Calculated properties

compound & system & functional & remark & result \\
\hline
O vacancy with added S near the amorphous Al2O3/amorphous InGa3Zn2O8 interface & 0.3 Å from interface 1 on the amorphous InGa3Zn2O8 side & hybrid DFT (HSE06) & one site in one model; not checked against measurements & dissociation energy for release of a free S atom, defect charge q = 0 in both initial and final states 3.55 eV \\
an O vacancy with added S near the interface of amorphous Al2O3 on amorphous InGaZnO4 & 0.7 Å into the amorphous InGaZnO4 from interface 2 & hybrid DFT (HSE06) & one site in one model; a lower structure may be missing; not checked against measurements & binding energy of S relative to a free S atom (positive if bound), Fermi level at the CBM of amorphous InGaZnO4 3.92 eV \\